First-principles data

[LDA] Cd3Br5Cl (Cm): theoretical band gap E_g = 2.8 eV
[PET-OMat-S (machine-learned potential)] orthorhombic N2 V1 W1 (Imm2, #44): G_Hill = 210.3 GPa, Hill-averaged Young's modulus = 529.0 GPa
[GGA-PBE] rhombohedral ordered Hf0.5Zr0.5C (R-3m, #166), (11-20) surface, thickness t = 6.6 Å (remark: doubtful): DOS within ~0.2 eV of E_F = 0.244 states/eV per atom
[WC] LaSc2S3 (Immm) (remark: doubtful: it includes the strain energy of another functional's geometry): energy of mixing ΔE_mix (reference states: LaS and ScS, both in space group Fm-3m) = 83.88 meV/atom
[PBEsol+D3] BaSnF4 (P4/nmm), sheet, 1 layer: electron affinity χ = 1.5 eV
[PET-OMat-S (machine-learned potential)] monoclinic Ge1 Mo1 Si3 Ti1 (C2, #5): formation energy = -0.4 eV atom⁻¹
[PBE+D3] monoclinic Cu7 In1 O4 (P2/m, #10): theoretical ε(lowest unoccupied) − ε(highest occupied) = 0.173 eV
[r²SCAN] MoReS2Te2 (Imm2), Bi substituting for Te (next to 2 Mo and 1 Re), 12.5% Bi: a-axis lattice constant = 7.035 Å, unit-cell edge length b = 7.428 Å, c lattice constant = 10.30 Å, ⟨d_NN⟩ (dopant site, 3-fold coordination) = 2.985 Å, relative change in volume per atom = 1.032 %
[r²SCAN] orthorhombic Bi1 Sb1 Yb1 (Amm2, #38), (100) surface, thickness t = 11.4 Å: vacuum work function = 3.9 eV
[GGA-PBEsol] cubic Hf1 Mo2 (Fd-3m, #227), Nb substitutional on Hf (NbHf), site fraction 1/8: a-axis lattice constant = 7.482 Å, ⟨d_NN⟩ (dopant site, 16-fold coordination) = 3.128 Å, relative change in volume per atom = -0.495 %
[r²SCAN] cubic Pd1 Pt3 Sb4 Sc4 (P-43m, #215): bulk modulus B = 120 GPa
[HSE06@PBE] CsLiTeO4 (I-4), (100) surface, 6.0 Å film: theoretical band gap E_g = 4.9 eV
[rVV10] tetragonal Mg1 O2 Pb1 (P4mm, #99): atomic volume = 18 Å³ per atom
[GGA-PBE] AuCu2Sn (Cmcm), (010) surface, 9.6 Å film (remark: doubtful): DOS within ~0.2 eV of E_F = 0.372 states/eV per atom
[GGA-PBEsol] trigonal Cd1 S2 Te1 Zn2 (P3m1, #156): a-axis lattice constant = 4.036 Å, c lattice constant = 20.13 Å
[LDA] hexagonal nickel(II) selenide (P63/mmc, #194): DOS within ~0.4 eV of E_F = 0.711 states/eV per atom